| Compound | System | Method | Remark | Result |
|---|---|---|---|---|
| GeSe with an amorphous structure | reaction Ge-Ge + CH3OH → Ge-OCH3 + H-Ge of one molecule with one Ge-Ge bond, single bond picked as typical, 2.6 Å, attacked Ge with Se/Ge neighbour counts 3/1, leaving Ge with Se/Ge counts 2/1, angles 94° and 103° to the bond | r2SCAN+rVV10 | a learned potential made the glass | change in zero-point energy on forming the prereaction complex from the gas-phase molecule and the empty glass 0.06 eV |
| amorphous SiOCN containing 11 atomic percent hydrogen (modeled as Si40O40N18C10H14) | reaction Si-C + HBr → Si-Br + H-C of one molecule with one Si-C bond, for one 1.86 Å bond taken as typical, with C (coordinated to 2 H and 2 Si, at 109°, 110° and 112° to the bond) displaced from the attacked Si (coordinated to 2 O, 1 N and 1 C) | r2SCAN+rVV10 | the glass is a bond-switching model | change in zero-point energy on forming the prereaction complex from the gas-phase molecule and the empty glass 0.04 eV; zero-point energy correction to the reaction energy (relative to the free gas and the empty glass) 0.16 eV |